{"formula": "wurtzite ZnO with Na on 8.33% of the cation sites and Al on 8.33% of the cation sites", "case": "stress-free, one quasi-random Zn40Na4Al4O48 cell", "xc": "r2SCAN+rVV10", "remark": "not checked against measurements", "longitudinal bulk acoustic wave velocity along the c axis, open circuit [km/s]": 6.31}
{"formula": "a-InGaZnO (In:Ga:Zn = 1:1:4)", "case": "O atom (bonded to 1 In and 4 Zn; 3.12 Å from the defect) at an O vacancy holding one H (charge -1; as H on metal; the missing O was bonded to 1 In, 1 Ga and 2 Zn; nearest metals Zn at 1.6 Å, In at 1.6 Å, Zn at 2.1 Å, Zn at 2.4 Å and Ga at 2.9 Å)", "xc": "DFT (r2SCAN)", "remark": "such values missed their lab check; a learned potential made the glass; it may ionize in a larger cell; metals trap two of the electrons, and in HSE06 such forms are almost never as stable as charge +1", "C_Q(¹⁷O) [MHz]": -2.50, "ηQ": 0.26}
{"formula": "third transition state in the aqueous cleavage of the Si-O bond of Si(OH)3-OSi(OH)3 (a cluster model of SiO2) by water (helped by H2SO4)", "case": "3 further explicit waters, etchant at 1 mol/L, its parts already together, associative path; at this point: Si-O breaks and H transfer", "xc": "B3LYP-D4/C-PCM", "length of the Si–O bond to the leaving group [angstrom]": 2.254, "unsigned wavenumber of the imaginary mode [1/cm]": 146}
{"formula": "tetragonal (P42/nmc) ZrO₂ co-doped with Al on 6.25% and Y on 6.25% of the cation sites, with compensating vacancies on 3.12% of the O sites", "case": "0 GPa, Zr₂₈Al₂Y₂O₆₂ quasirandom supercell, single configuration", "xc": "hybrid DFT (HSE06)", "remark": "the same calculation in r2SCAN+rVV10 missed its lab check; the tetragonal cell is distorted, and is tetragonal only on average", "direction-averaged clamped-strain static permittivity": 32.8, "smallest eigenvalue of the static εr tensor at zero strain change": 25.9, "intermediate principal value of the clamped static dielectric tensor": 33.6, "largest eigenvalue of the static dielectric tensor at fixed strain": 38.9}
{"formula": "Cl substituting for Ti at the coincidence interface of C54 TiSi2(001) with Ru(0001)", "case": "most stable site, one solute atom per 0.79 nm², matched at 1:3 surface cells, rotated by 29.9°, Ru strained by 2% and 1.4%, with a the shortest axis and c the longest", "xc": "DFT (r2SCAN)", "remark": "an idealized interface, with no sites tried inside the Ru", "shortest Cl-Ru distance from the solute [angstrom]": 2.27, "shortest Cl-Si distance from the solute [angstrom]": 2.90, "Bader charge on the Cl solute atom [e]": -0.53, "Voronoi volume of the Cl solute [Å^3]": 14.9}
{"formula": "a-InGaZnO₄ (cooling rate 3 K/ps)", "case": "Ga atom (bonded to 4 O; 3.93 Å from the defect) at interstitial H (charge -1; as a hydroxyl; nearest metals Zn at 2.3 Å, Ga at 2.3 Å, In at 2.5 Å, Ga at 2.8 Å and In at 2.8 Å)", "xc": "DFT (r2SCAN)", "remark": "such values missed their lab check; a learned potential made the glass; it may ionize in a larger cell; metals trap two of the electrons, and in HSE06 such forms are almost never as stable as charge +1", "nuclear quadrupole coupling constant C_Q of ⁷¹Ga [MHz]": -12.1, "ηQ": 0.39}
{"formula": "the gas-phase ligand exchange MoI4 + SiH2Cl2 → MoClI3 + SiH2ClI", "xc": "r2SCAN-D4//ωB97X-D3(BJ)", "remark": "not checked against measurements", "ΔH‡ (298 K, triplet path, vs. separated reactants) [kJ/mol]": 86.7}
{"formula": "an O vacancy near the interface of monoclinic HfO2(001) on amorphous SiO2", "case": "0.2 Å into the monoclinic HfO2 from interface 1", "xc": "TASK", "remark": "one site in one model; the defect moves or rebonds away from this site; the same calculation in HSE06 missed its lab check", "height of the +2/0 charge-state transition level above the valence band maximum of monoclinic HfO₂ [eV]": 4.63}
{"formula": "zinc-blende InP", "case": "aluminum interstitial", "xc": "r2SCAN+rVV10 with HSE06 band edges", "remark": "a lower state may be missing; an unsure finite-size correction; such peaks were too low in GaN", "photoluminescence peak energy for radiative recombination of a valence-band hole with the defect in charge state +2 [eV]": 0.55}
{"formula": "Ge(111):H", "case": "reaction SiH3(g) + H* → SiH4(g) (abstraction by a radical) at a surface Ge atom, surface cell area 1.25 nm²", "xc": "HSE06-D3(BJ)//r2SCAN+rVV10", "remark": "not checked against measurements; its electronic state is in doubt", "reaction energy excluding product desorption (separated reactants to adsorbed products) [eV]": -1.10, "desorption energy E_des (gaseous product) [eV]": 0.25}
{"formula": "gaseous SnMeBr2", "case": "name: dibromo(methyl)tin", "xc": "ωB97M-V without VV10//ωB97X-D3(BJ)", "dipole moment [D]": 3.12}
{"formula": "H diffusion from a deeper to a shallower site at Ni/Si-terminated NiSi(111)", "case": "axes b < a < c, the most weakly bound atom of an adsorbed layer of 10.4 H atoms/nm² (8 per cell), with the others left on the surface, from its most stable site up to 2.15 Å deep to that on the surface, no tunneling", "xc": "r2SCAN+rVV10 + harmonic transition-state theory on rescaled rev-vdW-DF2 geometries and vibrations", "remark": "not checked against measurements", "base-10 logarithm of the rate constant in s⁻¹ at 200 °C": 12.2, "base-10 logarithm of the rate constant in s⁻¹ at 300 °C": 12.4, "base-10 logarithm of the rate constant in s⁻¹ at 400 °C": 12.5}
{"formula": "wurtzite Al₀.₆₇Sc₀.₃₃N containing 8.33 at.% gallium relative to total cations", "case": "(0001) film, +3% epitaxial strain, one Al₂₈Sc₁₆Ga₄N₄₈ SQS supercell", "xc": "DFT-PBEsol", "remark": "the same calculation in r2SCAN+rVV10 missed its lab check", "ε∞ perpendicular to c": 5.61, "ε∞,∥": 6.04}
{"formula": "pristine aluminum (111) substrate", "case": "N atom (bonded to 2 H and C, and to Al of the surface) of intact adsorbed aniline, at a coverage of 0.91/nm²", "xc": "r2SCAN+rVV10", "r(N-H) [angstrom]": 1.02, "r(N-C) [angstrom]": 1.43, "interatomic distance of the N-Al bond (adsorbate to substrate) [angstrom]": 2.20, "vertical offset Δz from the highest non-H atom of the pre-adsorption surface [angstrom]": 2.4}
{"formula": "O vacancy near the interface of HfO₂/SiO₂ on Si(001)", "case": "0.1 Å into the amorphous HfO2 from interface 2, the first interface of SiO2 with HfO2, at a site bonded to 2 Hf + 1 Si, Fermi level at the VBM of Si, against O2 molecules", "xc": "hybrid DFT (HSE06)", "remark": "one site in one model; the defect moves or rebonds away from this site; not checked against measurements", "E^f (q = +1) [eV]": 5.69}
{"formula": "freestanding ZrO₂ membrane with (110) faces and 8 cation layers, derived from the monoclinic P21/c polymorph", "case": "exchange of one O for 2 Cl on both faces, 1 per face per 39 Å² cell", "xc": "one-shot HSE06 on r2SCAN+rVV10 orbitals and geometries", "remark": "not checked against measurements; the k-mesh can miss a band edge", "χ (bulk CBM, two-surface average) [eV]": 4.22}
{"formula": "initially bare Ni(100), after adsorbing 1.0 H per nm²", "case": "0.96 nm² cell", "xc": "rev-vdW-DF2//r2SCAN+rVV10", "remark": "r2SCAN+rVV10 missed its lab check on level shifts", "WF [eV]": 5.21, "work function change relative to the unmodified surface [eV]": 0.01}
{"formula": "amorphous SiO₂ film surface with an areal OH density of 4.1/nm²", "case": "reaction O-H* + Hf(NMe2)4 → O-Hf(NMe2)3* + HNMe2 (Hf(NMe2)4 = tetrakis(dimethylamido)hafnium) at a full inhibitor layer of butylphosphonic acid (bound by BuPO3H2 + OH* → PC4H10O3* + H2O; 3.4 per nm²), less one molecule per cell,, 1.45 nm² surface unit cell", "xc": "optB88-vdW//r2SCAN+rVV10", "remark": "not checked against measurements; a higher saddle may lie on the way; an unconfirmed saddle; one patch of a glass that a learned potential made; the slab has a lower form", "transition-state energy relative to the separated reactants [eV]": -1.39, "activation energy from the adsorbed state [eV]": 0.37}
{"formula": "polar Pca2₁ phase of ZrO₂ with 6.25 cat.% La and compensating vacancies on 1.56% of O sites", "case": "film orientation (001), biaxial strain 0%, alloy model: one Zr₃₀La₂O₆₃ SQS, domain state: single, tensor axes: 1 = long axis, 3 = P direction from the fluorite reference", "xc": "DFT-PBEsol", "remark": "not checked against measurements", "elastic stiffness C11 [GPa]": 331, "elastic stiffness C22 [GPa]": 344, "elastic stiffness C33 [GPa]": 343, "elastic stiffness C23 [GPa]": 120, "elastic stiffness C13 [GPa]": 108, "elastic stiffness C12 [GPa]": 133}
{"formula": "cuprite Cu₂O", "case": "silicon atom occupying an oxygen lattice site", "xc": "hybrid DFT (HSE06)", "nearest-neighbour distance dNN of Si (neighbour: Cu), charge +1 [angstrom]": 2.18, "Si dopant offset from the lattice site at q = +1 [angstrom]": 1.10, "nearest-neighbour distance dNN of Si (neighbour: O), charge 0 [angstrom]": 1.58, "Si dopant offset from the lattice site at q = 0 [angstrom]": 0.50, "nearest-neighbour distance dNN of Si (neighbour: Cu), charge -1 [angstrom]": 2.19, "Si dopant offset from the lattice site at q = -1 [angstrom]": 0.50}
{"formula": "amorphous In-Zn oxide (In:Zn = 1:1)", "case": "O atom (neighbours In at 2.09 Å (which has 6 O), In at 2.14 Å (6 O), In at 2.23 Å (5 O); 2.82 Å from the defect) at interstitial H (charge -1; as H on metal; nearest metals Zn at 1.7 Å, In at 1.9 Å, Zn at 2.5 Å, Zn at 3.2 Å and In at 3.3 Å)", "xc": "LAK on r2SCAN geometries", "remark": "such values missed their lab check; a learned potential made the glass; usually not the lowest form at this charge", "C_Q(¹⁷O) [MHz]": 3.81, "ηQ": 0.23}
{"formula": "random substitutional bcc W₀.₈₃₃Ti₀.₁₆₇ alloy at the midpoint of the (110) GSFE curve for slip vector 1/2[11̄1]", "case": "local composition same as the bulk alloy (unsegregated)", "xc": "DFT (r2SCAN)", "remark": "rough", "expansion perpendicular to the fault plane [angstrom]": 0.18}
{"formula": "pristine iridium (111) substrate", "case": "C atom (bonded to 3 H and N; one of 8 alike) of intact adsorbed Hf(NMe2)4, at a coverage of 0.98/nm²", "xc": "r2SCAN ΔSCF on r2SCAN+rVV10 geometries", "remark": "not checked against measurements", "ΔBE(C 1s) vs. C bonded to 3 H and N in Hf(NMe2)4(g) after adding Φ of the adsorbate-free surface [eV]": -0.68, "initial-state C 1s binding-energy shift vs. C bound to 3 H and N in gas-phase TDMAH, after adding the adsorbate-free substrate's work function [eV]": 1.63, "final-state (screening) part of the C 1s shift (relative to C bonded to 3 H and N in gaseous Hf(NMe2)4, after adding the adsorbate-free surface's work function) [eV]": -2.31}
{"formula": "a-InGaZnO (In:Ga:Zn = 1:2:1)", "case": "O atom (bonded to 2 In and 2 Zn; 3.00 Å from the defect) at interstitial H (charge -1; as a hydroxyl; nearest metals Zn at 2.3 Å, Ga at 2.4 Å, Zn at 2.9 Å, In at 2.9 Å and Ga at 3.0 Å)", "xc": "HSE06 on r2SCAN geometries", "remark": "such values missed their lab check; a learned potential made the glass; metals trap two of the electrons, and in HSE06 such forms are almost never as stable as charge +1; includes a lasting rearrangement of the glass", "C_Q(¹⁷O) [MHz]": 2.52}
{"formula": "SiCl₄_ads on copper (111)", "xc": "rev-vdW-DF2", "adsorption-induced change in zero-point energy [eV]": 0.02, "net atoms-in-molecules (AIM) charge of the adsorbate [e]": -0.04, "Δφ on adsorption at 0.9 nm² per adsorbate [eV]": -0.34, "highest unscaled harmonic adsorbate frequency ω_max [1/cm]": 594}
{"formula": "fluorinated MgO(111), with 13.1 bridging F per nm², after replacing 4.4 O per nm² by 2 F each", "case": "reaction O(surface) + 2 HF(g) → 2 F(surface) + H2O(g), 0.92 nm² cell", "xc": "HSE06//r2SCAN+rVV10", "remark": "not checked against measurements; a rebuilt layer, which a real surface needn't reach", "integral reaction energy at this coverage, averaged from zero coverage [eV]": -1.53, "mean reaction energy between 3.3 nm⁻² and this coverage [eV]": -2.19}
{"formula": "cleavage of free SiH(NH₂)₂⁺ into SiH(NH₂) and NH₂ with the charge remaining on SiH(NH₂)", "xc": "ωB97M-V//ωB97X-D3(BJ)", "remark": "not checked against measurements", "dissociation energy at 0 K [eV]": 5.41}
{"formula": "Σ3 (110) twist grain boundary in CsCl-type NiAl", "xc": "DFT (r2SCAN)", "remark": "not checked against measurements", "GBE [J/m^2]": 0.537, "excess volume per unit area [angstrom]": 0.09}
{"formula": "amorphous WO3 with 4.1 OH per nm² (a model of tungsten's native oxide), carrying the product of O-H* + Ru(EtCp)2 → O-Ru(EtCp)* + EtCpH", "case": "H2 adsorbed, surface cell area 1.46 nm², p = 10 Pa", "xc": "transition-state theory on r2SCAN+rVV10", "remark": "not checked against measurements; one patch of a glass that a learned potential made", "lg θeq for molecular adsorption at 250 °C, with no reactions considered": -6.9}
{"formula": "hydroxylated hexagonal La₂O₃(0001) with a surface OH concentration of 10.0 × 10¹⁴ cm⁻²", "case": "reaction O-H* + O-HfCl3* → (O)2HfCl2* + HCl (later ligand exchange; following O-H* + HfCl4 → O-HfCl3* + HCl; the grafted Hf is bonded to one O and two OH of the surface), surface cell area 1.20 nm²", "xc": "transition-state theory on HSE06-D3(BJ)//r2SCAN+rVV10", "remark": "r2SCAN+rVV10 missed its lab check on barriers; a lower path may exist; the products lie above the transition state; the saddle may be that of another motion", "log₁₀ of the first-order rate constant for barrier crossing at 100 °C, in s⁻¹": -9.0, "log₁₀ of the first-order rate constant for barrier crossing at 200 °C, in s⁻¹": -4.1, "log₁₀ of the first-order rate constant for barrier crossing at 300 °C, in s⁻¹": -0.9, "log₁₀ of the first-order rate constant for barrier crossing at 400 °C, in s⁻¹": 1.3}
{"formula": "bare Ru(0001)", "case": "tricarbonyl(1,3-cyclohexadiene)ruthenium adsorbed on a full inhibitor layer of pyridine (bound by pyridine → pyridine*; 2.5 per nm²), 1.57 nm² cell", "xc": "r2SCAN+rVV10", "remark": "it binds more strongly between the inhibitors", "closest H···H contact between the adsorbed molecule and the inhibitor layer [angstrom]": 2.04, "Ru height of the precursor above the pristine layer's top heavy atom [angstrom]": 3.4, "net Bader charge on the adsorbed molecule [e]": -0.02}
{"formula": "clean RuAl(110) slab", "case": "surface Ru atom (bonded to 6 Al and 4 Ru, and to 2 C of the adsorbate; 0.2 Å above the adsorbate-free surface's top heavy atom; one of 2 alike) beside intact adsorbed hexafluorobutadiene, at a coverage of 1.00/nm²", "xc": "r2SCAN on r2SCAN+rVV10 geometries", "remark": "at best metastable, as a reacted form is lower", "ground-state QTAIM charge of Ru [e]": -1.32, "q_Bader(Ru) with the core hole (hole charge included) [e]": -1.28}